Computed values

Sn2CuAu7Ag [Cm] was studied in HSEsol, where its density of states within about 0.4 eV of the Fermi energy equals 0.271 states/eV per atom.